DFT results

the dissociation of Mo(N(CH$_{3}$)$_{2}$)4* into Mo(CH$_{3}$NCH$_{2}$)(N(CH$_{3}$)$_{2}$)3* and H* on Mo(110) with 11.4 preadsorbed Si atoms per nm² (1.75 nm² surface supercell) was studied in harmonic transition-state theory on RPBE//rev-vdW-DF2 (remark: may be too fast, as any rise to the separated fragments isn't counted), where its log10 of the reactive sticking coefficient at 300 °C equals -14.9.

the dissociation of adsorbed O$_{2}$ into 2 O adatoms on Ru(10$\bar{1}$5) with C$_{2}$H$_{5}$ preadsorbed at 5.9 nm⁻² (1.35 nm² surface supercell) was studied in harmonic transition-state theory on optB88-vdW//rev-vdW-DF2 (remark: the same calculation in rev-vdW-DF2 missed its lab check on clean surfaces' barriers; the layer has a lower arrangement that the search missed; the layer rearranges into a higher form than its reference, and a lower one may exist; the search may have missed a lower arrangement of the layer; any barrier to entering the layer is left out), where its log10 of the reactive uptake coefficient at 300 °C, excluding site blocking by the layer equals 0.0.